Compound & Space group & System & Method & Calculated energy band gap [eV] \\
\hline
Ti-Ta-Ru-Al compound Ti4TaRu3Al2 & #99 & (110) slab, 4.3 Å film & HSE06 & 0.00 \\
Hf3P (hafnium phosphide) & #82 & (110) slab, 15.0 Å film & HSE06 & 0.00 \\